First-principles data

orthorhombic Al5As3S3 [Pmm2, orthorhombic], F_S, 1b (0 0.5 0.81), allowed μ_i giving the lowest defect E_form by r2SCAN with HSE06 band edges (remark: further charges may be stable) → ΔE_f(q = +1) with the Fermi energy at the VBM -0.63 eV, ΔE_f(q = -1) with the Fermi energy at the VBM 3.46 eV
monoclinic Mo3Al8 [C2/m, monoclinic], vacancy-mediated Al self-diffusion, path: the easiest by r2SCAN on a learned potential's paths → migration energy barrier 0.74 eV
delafossite CuRhO2 [R-3m], (10-11) surface, ending in half a plane of Cu over O by r2SCAN → γ_surf 1.70 J/m²
rhombohedral ZnB9N [R-3m, rhombohedral], (10-11) face, terminated by 3 B over B, from the bulk band edges by r2SCAN → electron affinity χ 3.82 eV